First-principles data

PBEsol run on Li₄WO₅ [P1̄], lead atom occupying a lithium lattice site (site 2 of 5), substituted fraction x = 1/16 (remark: doubtful: the moment doesn't fit the electron count, so bands are partly filled on this k-mesh) finished: net spin magnetization integrated over the cell = 0.677 μ_B, highest spin moment of any atom = 0.074 μ_B